cubic indium arsenide (F-43m), H_{i}, q = +1, without phonon-carrier scattering
functional: PBEsol (partly with r2SCAN force constants) + T-matrix and Boltzmann transport
remark: the same calculation in r2SCAN missed its lab check on dopants that give free carriers; the defect's scattering is probably a little low; the host's gap nearly or wholly closes in this functional; rough, as an atom is too loosely held to be harmonic
threshold defect concentration (10% decrease in lattice thermal conductivity κ_lat, 300 K): 4.5e+18 cm⁻³
threshold defect concentration (50% decrease in lattice thermal conductivity κ_lat, 300 K): 9.6e+19 cm⁻³

the reaction Co(CH3NC(CH3)NCH2)* → Co* + CH3NC(CH3)NCH2* on Co/Si-terminated CoSi(100) precovered with 6.8 SiCl per nm², 1.17 nm² cell
functional: rev-vdW-DF2
remark: this method missed its lab check on clean surfaces' barriers; the layer rearranges into a higher form than its reference, and a lower one may exist; an adsorbed state may be short-lived; the layer has a lower arrangement that the search missed; the saddle has no imaginary mode on a rigid slab; the layer rearranges into a lower form than its reference
activation barrier for the back reaction starting from separately adsorbed products: 0.69 eV

gaseous CrO2(NH2)2, name: diamidodioxochromium
functional: CCSD(T)//ωB97X-D3(BJ)
remark: not checked against measurements; a large triples correction; a structure keeps a stray imaginary mode
vertical electron affinity: 0.88 eV
AEA: 1.87 eV

Ru(0001)/a-SiO2/Ru(0001) stack with 1.1 extra O atoms per nm², mean line of the regular Ru atoms inside the electrode in a stack
functional: LAK ΔSCF on r2SCAN geometries
remark: one small model of the interface
Ru 3d BE shift vs. RuO4(g) (solid from EF, gas from E_vac): -15.22 eV

a free-standing (100) film of 4 cation layers cut from polar orthorhombic (Pca21) ZrO2, polar axis c, bare
functional: r2SCAN+rVV10
remark: this method missed its lab check; it may have no barrier to the lower form; only metastable
Δd_1,2/d_bulk (cation layers counted from the higher-vacuum-level face): -2.9 %
Δd_2,3/d_bulk (cation layers counted from the higher-vacuum-level face): 1.1 %
Δd_3,4/d_bulk (cation layers counted from the higher-vacuum-level face): 1.3 %

gaseous SiH(NEt2)⁺, doublet, cation of: (diethylamido)hydridosilicon
functional: ωB97X-D3(BJ)
q_Hirshfeld(Si): 0.63 e
Hirshfeld (stockholder) charge of the terminal H directly attached to the central Si: 0.02 e
Hirshfeld fragment charge q(NEt2): 0.35 e
Hirshfeld spin population ρ_spin(Si): 0.76
Hirshfeld spin population on the terminal H atom bonded to the central Si: 0.13
Hirshfeld spin population of the diethylamido group: 0.11

reaction GeH3(OH)(g) + e⁻ → GeH3⁻(g) + OH(g)
functional: B2GP-PLYP-D3(BJ)//ωB97X-D3(BJ)
remark: not checked against measurements
thermodynamic energy threshold E_thr at 0 K: 2.72 eV

the aqueous cleavage of the Si-O bond of Si(OSiH3)(OH)2-OSiH3 (a cluster model of SiO2) by HO2⁻ (keeping its O-O bond), 3 further explicit waters, etchant at 1 mol/L, associative path
functional: PBE0-D3(BJ)/SMD//B3LYP-D4
remark: this method missed its lab check
Gibbs free energy barrier at 25 °C (largest rise from the reactants or any preceding minimum): 75.0 kJ mol⁻¹
log10 of the reaction rate per bond in 1/s from the Eyring equation at 25 °C with 1 M etchant: -0.3

amorphous In-Ga-Zn oxide (In:Ga:Zn = 5:1:6), O atom (bonded to 3 In and 1 Ga; 3.90 Å from the defect) at an O vacancy holding one H (charge +1; as H on metal; the missing O was bonded to 2 In and 2 Zn; nearest metals Zn at 2.2 Å, In at 2.2 Å, Zn at 2.6 Å, Zn at 2.6 Å and In at 2.7 Å)
functional: DFT-r2SCAN
remark: such values missed their lab check; a learned potential made the glass
¹⁷O QCC (C_Q): 2.11 MHz
ηQ: 0.74

ε-NiIn (P6/mmm), r2SCAN structure
functional: DFT-r2SCAN
average carrier speed at the Fermi level: 7.25 ×10⁵ m/s

SiI3CH2CHCH2 on Si-terminated RhSi(011) (MnP prototype, axes b < a < c)
functional: optB88-vdW//rev-vdW-DF2
remark: the same calculation in rev-vdW-DF2 missed its lab check on binding energies
adsorption free energy in the harmonic approximation at 200 °C and 10 Pa: 0.00 eV
adsorption free energy in the harmonic approximation at 300 °C and 10 Pa: 0.33 eV
adsorption free energy in the harmonic approximation at 400 °C and 10 Pa: 0.65 eV

germanium-I, nearest-neighbor B_{Ge}–P_{Ge} pair, charge-state-specific ground-state geometry
functional: DFT-r2SCAN
minimum principal component of the elastic dipole tensor for q = 0 (positive = expansive): -12.7 eV
intermediate eigenvalue of the elastic dipole tensor in charge state 0 (positive for lattice expansion): -12.1 eV
largest principal value of the elastic dipole tensor in charge state 0 (positive for lattice expansion): -12.1 eV

gas-phase dissociative ionization e⁻ + AlMe3(AsH3) → AlMe2(AsH3)⁺ + CH3 + 2 e⁻
functional: CCSD(T)//ωB97X-D3(BJ)
remark: not checked against measurements
thermodynamic energy threshold E_thr at 0 K: 8.84 eV

EtCp adsorbed on Al-terminated RuAl(100)
functional: rev-vdW-DF2
shortest C-Al distance (adsorbate C, surface Al): 2.23 Å
d_max(C-C) within the adsorbate: 1.53 Å

gas-phase dissociative ionization e⁻ + BMeF → BMe⁺ + F + 2 e⁻
functional: B2GP-PLYP-D3(BJ)//ωB97X-D3(BJ)
remark: not checked against measurements
thermodynamic energy threshold E_thr at 0 K: 14.66 eV

clean Cu(111) surface, C atom (bonded to H, C and N; 3.0 Å above the adsorbate-free surface's top heavy atom) of intact adsorbed imidazole, surface coverage 1.14 nm⁻²
functional: RPBE ΔSCF on r2SCAN+rVV10 geometries
remark: not checked against measurements; the hole is probably overscreened in this small cell
core-level C 1s binding-energy shift (relative to C bonded to H, C and N in gaseous imidazole, 1.37 and 1.37 Å from its heavy neighbours, after adding the adsorbate-free surface's work function): -0.39 eV

OH-terminated amorphous InGaZnO4 (6.9 OH nm⁻²), Zr atom (in Cl2HOZr; bonded to O and 2 Cl, and to 2 O of the surface) of the adsorbed product of the step O-ZrCl3* + H2O → O-ZrCl2(OH)* + HCl (earlier: ZrCl4 binds at O-H and loses Cl as HCl), surface coverage 0.86 nm⁻²
functional: r2SCAN ΔSCF on r2SCAN+rVV10 geometries
remark: its lab check passed, but had no case like this; one small patch, and a learned potential made the glass; the surface is metastable, as it has a lower form; its calibration, in a metal, may not carry over; the product may have lower forms; less sure for a transition metal in a compound
zirconium 3d5/2 ionisation energy referred to the adsorbate-free surface's vacuum level after calibration against a single measured line: 186.29 eV

amorphous phase of In-Ga-Zn-O with 3:2:1 cation stoichiometry, O atom (neighbours Ga at 1.83 Å (which has 2 O), Ga at 1.90 Å (4 O), In at 2.12 Å (5 O); 2.72 Å from the defect) at an O vacancy holding one H (charge 0; as H on metal; the missing O was bonded to 2 In and 1 Ga; nearest metals Ga at 1.9 Å, In at 2.0 Å, In at 2.3 Å, Ga at 3.3 Å and Zn at 3.4 Å)
functional: HSE06 on r2SCAN geometries
remark: not checked against measurements; a learned potential made the glass; it may ionize in a larger cell; this form is never the stable one in HSE06
isotropic ¹⁷O hyperfine constant a_iso: -40.6 MHz
smallest-magnitude principal value of the ¹⁷O hyperfine tensor: -32.1 MHz
¹⁷O hyperfine principal value (intermediate in magnitude): -32.7 MHz
¹⁷O hyperfine principal value (largest in magnitude): -57.1 MHz

gaseous AlMe3(OH2)⁻, doublet, anion of: aquatrimethylaluminium
functional: ωB97X-D3(BJ)
remark: more diffuse functions might bind the anion more
centre-to-ligand Al–C distance: 1.986 Å
distance between Al and O: 1.953 Å
minimum bond angle θ(C–Al–C): 114 deg
widest angle at aluminum between two Al–C bonds: 115 deg
smallest C–Al–O bond angle: 102 deg
max. bond angle C-Al-O: 106 deg

Mg and Nb co-doped wurtzite GaN (25% and 12.5% of cation sites, respectively), fully relaxed, single Ga30Mg12Nb6N48 SQS
functional: r2SCAN+rVV10
mean BEC of Ga perpendicular to c: 2.75 e
mean c-axis Born effective charge of Ga: 2.80 e
mean BEC of Nb perpendicular to c: 3.98 e
mean c-axis Born effective charge of Nb: 4.53 e
mean BEC of Mg perpendicular to c: 1.86 e
mean c-axis Born effective charge of Mg: 2.09 e

gas-phase reaction TiCl3(iPr-amd) → TiCl3 + iPr-amd, iPr-amd: N,N'-diisopropylacetamidinato
functional: a collision-limit estimate on PBE0-D3(BJ)
remark: not checked against measurements
log10 of an upper bound on the high-pressure rate constant in s⁻¹ at 200 °C: -16.8
log10 of an upper bound on the high-pressure rate constant in s⁻¹ at 300 °C: -10.3
log10 of an upper bound on the high-pressure rate constant in s⁻¹ at 400 °C: -5.8

C on O's site in a stack of monoclinic ZrO2(010) between TiN(001) electrodes with 5.5 more O per nm², 0.8 Å from the electrode's outer plane at interface 1, at a site bonded to 1 Ti + 2 Zr, 9.2×10¹³ per cm²
functional: DFT-PBEsol
remark: one site in one model; the defect moves or rebonds away from this site; includes another atom's leaving its site; includes a wider rearrangement of the stack; not checked against measurements
defect formation energy (DFE) at the electrode's EF, w.r.t. C(graphite) and molecular O2: 4.32 eV

amorphous HfO2 film on amorphous Al2O3, O atom (bonded to 3 Al at 1.79 to 1.96 Å and 1 Hf at 2.39 Å; 1.9 Å into the amorphous Al2O3 from the interface) in a stack
functional: PBEsol ΔSCF on HSE06 geometries
remark: atoms' shifts narrowly missed their lab check; one small model of the interface; the band offset between the layers probably has the wrong sign
ΔBE(O 1s) vs. the amorphous HfO2 interior mean: 1.21 eV
initial-state shift ΔEB of the O 1s level relative to its mean in the interior of the amorphous HfO2: 0.32 eV
final-state (relaxation) component of the O 1s chemical shift referenced to the mean peak position inside the amorphous HfO2: 0.89 eV

complex between the products WF5 and HF of the gas-phase WF6 + H abstraction reaction, 2S+1 = 2
functional: ωB97M-V//ωB97X-D3(BJ)
remark: not checked against measurements; strong spin-orbit coupling is left out
H_rel (298 K, separated reactants as zero): -121.9 kJ mol⁻¹

solid CaF2 (Fm-3m), etch reaction CaF2(s) + 2 Hacac(g) → Ca(acac)2(g) + 2 HF(g)
functional: HSE06-D3(BJ)//r2SCAN+rVV10
remark: only r2SCAN+rVV10 has a lab check's verdict
overall energy of reaction per atom etched: 3.30 eV

vacant O site near the boundary between non-crystalline HfO2 and non-crystalline InGaZnO4, at a depth of 5.2 Å in amorphous InGaZnO4 from interface 2, with 1 Ga and 2 In nearest neighbors
functional: HISS
remark: one site in one model; shallow levels aren't counted; includes a wider rearrangement of the stack; a lower structure may be missing
energetically favored charge state with the Fermi level at the top of the valence band of amorphous InGaZnO4: 2 e
stable charge state at the CBM of amorphous InGaZnO4: 0.00 e

gas-phase reaction HfF2(OH)2 → HfF2(OH) + OH
functional: a collision-limit estimate on ωB97M-V//PBE0-D3(BJ)
remark: not checked against measurements
log10 of an upper bound on the high-pressure rate constant in s⁻¹ at 200 °C: -43.3
log10 of an upper bound on the high-pressure rate constant in s⁻¹ at 300 °C: -32.8
log10 of an upper bound on the high-pressure rate constant in s⁻¹ at 400 °C: -25.4

alpha-quartz silica (P3221), nearest-neighbor As_{Si}–B_{Si} pair, charge +1, spin 1/2, about C1 symmetry, nucleus: B with 4 O at 1.38 to 1.51 Å, part of the defect, 1.49 Å from the atom with the most spin
functional: r2SCAN on HSE06 geometries
remark: HSE06, which gave the structure, may spread the hole too far
¹¹B quadrupolar coupling constant CQ: -1.17 MHz
integrated spin magnetization in the atom's Voronoi volume: -0.017 electrons

the aqueous equilibrium [Co(H2O)6]³⁺ + C2H4NO2⁻ ⇌ [Co(C2H4NO2)(H2O)4]²⁺ + 2 H2O, ligand, in any protonation state: glycinate
functional: ωB97M-V/SMD//B3LYP-D4 with 12 explicit outer waters
remark: this method missed its lab check; the method's mean absolute error on like measurements is 1.8 log units
log10 of the stability constant at 25 °C: 18.6
ΔrG⦵(25 °C): -106.2 kJ mol⁻¹

gas-phase dissociative ionization e⁻ + BH(NMe2) → BH⁺ + NMe2 + 2 e⁻
functional: CCSD(T)//ωB97X-D3(BJ)
remark: not checked against measurements
thermodynamic energy threshold E_thr at 0 K: 14.33 eV

(0001)-oriented β-Si3N4 covered by OH and NH species at respective areal densities of 6.0 and 6.0 per nm², etch step (*N)2(*NH)Si(OH) + HF(g) → (*N)(*NH)SiF(OH) + *NH (HF breaking the Si-N back bond (to *N)), simulation cell of 1.50 nm²
functional: r2SCAN+rVV10
remark: one edge is a state of the slab's back; the surface is metastable, as it has a lower form
HOMO level of the slab before the etch step (E_vac = 0): -6.62 eV
slab conduction band minimum (CBM) including surface states, relative to vacuum, before reaction: -1.99 eV

Si3H8/NiSi(111) with mixed Ni/Si termination
functional: optB88-vdW//rev-vdW-DF2
remark: the same calculation in rev-vdW-DF2 missed its lab check; some starts fell apart, so it may be short-lived
surface binding energy of the adsorbate, Eb (negative if bound): -0.67 eV
formation energy (reference species: SiH4(g), H2(g)): -0.47 eV